bcc Mo asymmetric Σ27 35.4° (1 -4 1)/(-11 -4 5) grain boundary with interstitial C, site 64 of 67, sorted from most to least stable with an ML potential, 0.79 solute atoms nm⁻²
functional: GGA-PBEsol
remark: not checked against measurements
solute segregation energy with respect to the most stable solute site in bulk Mo (negative for attraction): -0.27 eV